When the (110) surface of PtNiSi2 [P4mm] (6.9 Å film) is calculated with PBEsol, the mean nearest-neighbour (NN) spacing is 2.350 angstrom, the slab thickness d between the centres of the outermost atoms is 4.726 angstrom and the min. internuclear distance is 2.301 angstrom.